First-principles data

DFT (r2SCAN) predicts that Te substituting for Br (5-fold site) in K2NiBr5 (space group I4mm) (1 in 20) has a cell length a of 7.561 Å, a lattice parameter c of 9.272 Å, an average distance from the impurity site to its closest neighbour of 2.560 Å and a relative variation of the volume per atom of 2.493 %.

DFT (PBEsol) predicts that Sn2Ag2Au3 (space group C2/m) has a cell length a of 10.20 Å, a lattice parameter b of 4.101 Å, a lattice parameter c of 6.562 Å, a calculated density of 13.01 g/cm3, an average nearest-neighbour interatomic distance of 2.813 Å and an interaxial angle β in the conventional cell of 103.8 deg.

DFT (PBEsol) gives ordered Cd0.2Hg0.8Te (space group I-4m2) a cell length a of 4.624 Å and a lattice parameter c of 32.33 Å.

DFT (r2SCAN) gives Pb_As in ZnPd7As2Te2 (space group I4/mmm) (sublattice concentration 1/4) a cell length a of 3.934 Å, a lattice parameter c of 29.77 Å, an average distance from the dopant site to its 5 nearest neighbors of 2.709 Å and a relative variation of the volume per atom of 1.837 %.

DFT (r2SCAN) gives MoTaZr2C4 (space group P1) a cell length a of 3.217 Å, a lattice parameter b of 5.565 Å and a lattice parameter c of 5.574 Å.

r2SCAN+D3(BJ) gives Se_Te (3-fold site) in sulphotsumoite (Bi3Te2S) (sublattice concentration 1/16) a cell length a of 4.314 Å, a lattice parameter c of 23.80 Å, an average distance from the dopant site to its 3 nearest neighbors of 2.888 Å and a relative variation of the volume per atom of -0.554 %.

DFT (r2SCAN) predicts that TaZrHfSi6 (space group P2) has a cell length a of 4.877 Å, a lattice parameter b of 6.757 Å and a lattice parameter c of 4.902 Å.

DFT (r2SCAN) gives Ti_Y in GaYN2 (space group P3m1) (sublattice concentration 1/9) a cell length a of 3.542 Å, a lattice parameter c of 5.350 Å, an average distance from the dopant site to its 4 nearest neighbors of 1.934 Å and a relative variation of the volume per atom of -2.117 %.

DFT (PBEsol) gives Au_Co in Co4FeTi (space group F-43m) (sublattice concentration 1/16) (remark: doubtful) a cell length a of 6.577 Å, an average distance from the dopant site to its 6 nearest neighbors of 2.442 Å and a relative variation of the volume per atom of 3.148 %.

DFT (r2SCAN) gives Zn3Au2Y3 (space group Cmcm) a cell length a of 4.453 Å, a lattice parameter b of 10.42 Å, a lattice parameter c of 14.69 Å, a calculated density of 8.352 g/cm3, an average nearest-neighbour interatomic distance of 2.747 Å and a minimum nearest-neighbour distance of 2.520 Å.

DFT (r2SCAN) gives C substituting for P (4-fold site) in Y2Ir4CuP3 (space group P-4m2) (1 in 12) a cell length a of 4.032 Å, a lattice parameter c of 9.799 Å, an average distance from the dopant site to its 4 nearest neighbors of 2.079 Å and a relative variation of the volume per atom of -0.492 %.

DFT (r2SCAN) gives HgCd5SeTe5 (space group P3m1) a cell length a of 4.588 Å and a lattice parameter c of 22.52 Å.

DFT (PBEsol) predicts that a (001)-oriented slab of ThN (~13 Å thick) has a cell length a of 3.623 Å, an average nearest-neighbour interatomic distance of 2.494 Å and a distance between the outermost atomic planes of 10.17 Å.

DFT (r2SCAN) predicts that Cd substituting for In (next to 1 Al, 5 In and 8 Pd) in Pd4In3Al (space group P4/mmm) (1 in 12) has a cell length a of 3.139 Å, a lattice parameter c of 13.48 Å, an average distance from the dopant site to its 14 nearest neighbors of 3.013 Å and a relative variation of the volume per atom of -0.225 %.

DFT (r2SCAN) gives Ti_Ni in In3Ni2 (space group P-3m1) (sublattice concentration 1/12) a cell length a of 4.424 Å, a lattice parameter c of 5.323 Å, an average distance from the dopant site to its 11 nearest neighbors of 2.800 Å and a relative variation of the volume per atom of 2.555 %.

hybrid DFT (HSE06) gives Cs substituting for Rb in RbBe2F5 (space group C2) (12.5% Cs) a cell length a of 8.252 Å, a lattice parameter b of 4.605 Å, a lattice parameter c of 6.382 Å, an average distance from the dopant site to its 6 nearest neighbors of 3.047 Å and a relative variation of the volume per atom of 1.095 %.